HISS gives the neutral Cr vacancy (V_Cr) in CuZnCr4S8 (space group I-4m2) (supercell size: 28 atoms) a total magnetic moment per cell of 16.01 μ_B and a maximum local spin moment of 2.995 μ_B.
DFT (LDA) gives the neutral Th vacancy (V_Th) in Na2ThAs2 (space group P-3m1) (supercell size: 45 atoms) a total magnetic moment per cell of 0.000 μ_B and a maximum local spin moment of 0.000 μ_B.
DFT (LDA) gives a Zr-for-In substitution (Zr_In) (site 2 of 3) in Ag3CuIn4Te8 (space group P-4) (on 1 of 8 sublattice sites) (remark: doubtful: the moment doesn't fit the electron count, so bands are partly filled on this k-mesh) a total magnetic moment per cell of 0.867 μ_B and a maximum local spin moment of 0.634 μ_B.
DD-RSH-CAM gives a neutral Li interstitial in K4CdCl6 (space group R-3c) (44-atom cell) (remark: doubtful) a total magnetic moment per cell of 1 μ_B and a maximum local spin moment of 0.137 μ_B.
MGGAC gives a N-for-O substitution (N_O) (site 5 of 5) in MgZrTiO5 (space group Cmc2_1) (x_N = 5%) a total magnetic moment per cell of 0.991 μ_B and a maximum local spin moment of 0.584 μ_B.
optB86b-vdW+U predicts that La substituting for Ba (12-fold site) in Ba3Mg2Cu2Sb4 (space group P-3m1) (1 in 12) (remark: doubtful) has a total magnetic moment per cell of 0.330 μ_B and a maximum local spin moment of 0.044 μ_B.
DFT-r2SCAN predicts that the neutral As vacancy (V_As) (site 3 of 3) in GaAl5PAs5 (space group R3) (supercell size: 24 atoms) has a total magnetic moment per cell of 1.001 μ_B and a maximum local spin moment of 0.150 μ_B.
DFT-r2SCAN gives a P-for-O substitution (P_O) (site 2 of 4) in BaTeO4 (barium tellurate) (space group P2_1/c) (on 1 of 32 sublattice sites) a total magnetic moment per cell of 1 μ_B and a maximum local spin moment of 0.547 μ_B.